Simulation summary

Within HSE, Be_B in hexagonal boron nitride (experimental lattice parameters, charge state 0, S = 1/2, approximately C_2v symmetry) is found to have a net spin on all the B atoms of -0.08 electrons, a net spin on all the Be atoms of -0.01 electrons and a net spin on all the N atoms of 1.09 electrons.

Within HSE, B on Si's site next to Ti on Hf's site in HfSiO4 (space group I41/amd) (charge 0, spin 1/2, about Cs symmetry) (remark: a lower, rearranged state exists) is found to have a net spin on all the B atoms of 0.00 electrons, a net spin on all the Hf atoms of -0.01 electrons, a net spin on all the O atoms of 1.04 electrons, a net spin on all the Si atoms of 0.00 electrons and a net spin on all the Ti atoms of -0.03 electrons.

F_O–B_Si in sinoite (disilicon dinitride oxide) (charge state -1, total spin 1/2, approximate point group C1) was studied in DD-PBE0 on HSE06 geometries (remark: this charge is never the stable one), where its net spin on all the B atoms equals 0.02 electrons, its net spin on all the F atoms equals 0.12 electrons, its net spin on all the N atoms equals 0.22 electrons, its net spin on all the O atoms equals 0.04 electrons and its net spin on all the Si atoms equals 0.60 electrons.